Simulation summary

rev-vdW-DF2 gives the SiF$_{2}$CH$_{3}$/Mo(110) adsorption system a minimum bond length from adsorbed-species silicon to surface molybdenum of 2.52 Å, a minimum bond length from adsorbed-species fluorine to surface molybdenum of 2.39 Å, a C-H bond length of the adsorbed species of 1.10 Å, a C-Si bond length of the adsorbed species of 1.86 Å and a Si-F bond length of the adsorbed species of 1.70 Å. rev-vdW-DF2 predicts that SiI adsorbed on Si-terminated Mo5Si3(110) has a minimum bond length from adsorbed-species silicon to surface molybdenum of 2.42 Å, a shortest bond between an Si atom of the adsorbate and an Si atom of the surface of 2.62 Å and a Si-I bond length of the adsorbed species of 2.45 Å.